Calculated properties

## zinc-blende HgSe (F-43m), (110) face, 19.9 Å film
HSE06+D3(BJ) results
ionization potential: 5.80 eV
expt.: HgSe (F-43m): ionisation energy = 5.8 eV (photoelectric threshold)

## chalcopyrite CaGeN2, (110) face, 3.8 Å film
PBEsol+D3(BJ) results
ionization potential: 4.40 eV

## NbMo5 (Cmmm)
DFT (LDA) results
lattice constant a: 3.131 Å
lattice constant b: 13.29 Å
lattice constant c: 4.426 Å
density: 10.32 g/cm³
mean distance to the nearest neighbour: 2.690 Å
shortest distance between two atoms: 2.658 Å

## Sr2GaTaO6 (I4/m), N substituting for O (6-fold site), 1 in 24
MACE-MPA-0 (machine-learned potential) results
substitution energy: 4.21 eV